First-principles data

We ran rSCAN on KVCl6 (F-43m) (remark: doubtful) and found that its CBM effective mass is 2.28 m0.

We ran optB88-vdW on CaIrO3-type MgGeO3 (-1% biaxial strain in the (001) plane) and found that its CBM effective mass is 0.30 m0.